rhombohedral Zr$_{2}$Ni$_{3}$Sn$_{2}$ [R3m] was studied in r2SCAN, where its Sn 5p PDOS per atom integrated over occupied states equals 3.2 and its barycentre of the filled part of the Sn 5p band referenced to the Fermi energy equals -3.46 eV.